Calculated properties

crystal & symmetry & case & theory & remark & lattice thermal conductivity perpendicular to the c axis at room temperature [W/mK] & κ$_{ph}$(300 K) along c [W/mK] \\
\hline
4H-SiC & P63mc & Pt on C's site, 4H polytype, quasi-cubic (k) C site, charge +2, no free-carrier scattering, 1e20 defects/cm³ & PBEsol (partly with r2SCAN force constants) + T-matrix and Boltzmann transport & the same calculation in r2SCAN missed its lab check on dopants that give free carriers; the defect's scattering is probably a little low; from a small supercell, whose images affect the defect strongly & 114 & 97.4 \\